We ran r²SCAN with HSE06 band edges on Ge_{S} in sphalerite (zinc sulphide) (remark: may be too deep; such peaks were too low in GaN) and found that its PL peak position for radiative electron capture by the +1 charge state is 1.65 eV.

We ran r²SCAN with HSE06 band edges on Cr_{Zr} in ordered Hf₀.₅Zr₀.₅O₂ (Cmmm) (remark: such peaks were too low in GaN; this method missed its lab check on levels) and found that its PL peak position for radiative electron capture by the 0 charge state is 2.74 eV.

We ran r²SCAN with HSE06 band edges on As_{O} in orthorhombic PZO (on the 4e site with 2 Zr + 2 Pb neighbours at a mean 2.33 Å) (remark: such peaks were too low in GaN; this method missed its lab check on levels) and found that its PL peak position for radiative electron capture by the 0 charge state is 1.41 eV.

When Rh_{Al} in ordered Ga₀.₂₅Al₀.₇₅P (P4̄3m) (an ordered alloy) is calculated with r²SCAN with HSE06 band edges (remark: such peaks were too low in GaN), the PL peak position for radiative hole capture by the -1 charge state is 1.17 eV.

When Rh on Pb's site in tetragonal PbTiO3 (P4mm) is calculated with r²SCAN with HSE06 band edges (remark: a charge may not be stable; such peaks were too low in GaN), the PL peak position for radiative electron capture by the 0 charge state is 1.27 eV.

When Pt_{Zn} in ordered Mg₀.₁₂₅Zn₀.₈₇₅Se (F4̄3m) (an ordered alloy, on the 4b site with 4 Se neighbours at a mean 2.47 Å) is calculated with r²SCAN with HSE06 band edges (remark: such peaks were too low in GaN), the PL peak position for radiative electron capture by the +1 charge state is 1.42 eV.

When Sc on Hf's site in HfSiO4 (I41/amd) is calculated with r²SCAN with HSE06 band edges + a polaron self-interaction correction (remark: such peaks were too low in GaN; this method missed its lab check on levels), the PL peak position for radiative electron capture by the 0 charge state is 5.21 eV.

When Re_{Al} in normal spinel magnesium aluminate is calculated with r²SCAN with HSE06 band edges (remark: such peaks were too low in GaN), the PL peak position for radiative hole capture by the 0 charge state is 3.47 eV.

When Mn_{Al} in ordered AlSb₀.₁₂₅As₀.₈₇₅ (F4̄3m) (an ordered alloy, on the 16e site with 3 As + 1 Sb neighbours at a mean 2.49 Å) is calculated with r²SCAN with HSE06 band edges (remark: such peaks were too low in GaN; this method missed its lab check on levels), the PL peak position for radiative hole capture by the -1 charge state is 0.71 eV.

When Nb on Ga's site in luzonite Ga3AlAs4 (P-43m) (an ordered alloy) is calculated with r²SCAN with HSE06 band edges (remark: such peaks were too low in GaN), the PL peak position for radiative electron capture by the +1 charge state is 1.12 eV.

When Ag_{Y} in rhombohedral yttrium oxyfluoride (R3̄m) is calculated with r²SCAN with HSE06 band edges (remark: such peaks were too low in GaN), the PL peak position for radiative electron capture by the -1 charge state is 2.73 eV.

We ran r²SCAN+rVV10 with HSE06 band edges on Si_{S} in ordered GeSe₀.₂₅S₀.₇₅ (P1̄) (an ordered alloy, on the 2i site with 3 Ge neighbours at a mean 2.44 Å) (remark: a charge may not be stable; such peaks were too low in GaN) and found that its PL peak position for radiative electron capture by the -1 charge state is 0.76 eV.

We ran r²SCAN with HSE06 band edges on Nᵢ in ordered ZnSe₀.₂₅S₀.₇₅ (P4̄3m) (an ordered alloy) (remark: a lower state may be missing; such peaks were too low in GaN) and found that its PL peak position for radiative electron capture by the +1 charge state is 1.49 eV.

When interstitial Cl in YAG (Y3Al5O12) (Ia-3d) is calculated with r²SCAN with HSE06 band edges (remark: a lower state may be missing; the guest may have taken a host atom's site; such peaks were too low in GaN), the PL peak position for radiative hole capture by the -1 charge state is 1.46 eV.

We ran r²SCAN with HSE06 band edges on Fe on Be's site in wurtzite BeO (P63mc) (remark: such peaks were too low in GaN; this method missed its lab check on levels) and found that its PL peak position for radiative electron capture by the +1 charge state is 4.74 eV.

We ran r²SCAN+rVV10 with HSE06 band edges on W_{Ga} in ordered Ga₀.₅Al₀.₅Sb (P4̄m2) (an ordered alloy) (remark: such peaks were too low in GaN) and found that its PL peak position for radiative hole capture by the 0 charge state is 0.62 eV.